Simulation summary

PET-MAD-S 1.6 (machine-learned potential) predicts that CaMg₃F₈ [Pm3̄m] has an E_form of -3.80 eV/atom.
PET-MAD-S 1.6 (machine-learned potential) gives Hf₂CSi [Pmn2₁] (remark: without LO-TO splitting) an ω_max(Γ) of 600 cm-1.
GGA-PBE gives the (10-10) surface of ScAgGe [P-62m] (9.8 Å film) a D(E) averaged from about 0.2 eV below to about 0.2 eV above E_F of 0.586 states/eV per atom.
GGA-PBE gives a (010)-oriented surface of TaNbAl₆ [C2/m] (5.7 Å thick layer) a vacuum work function of 4.11 eV.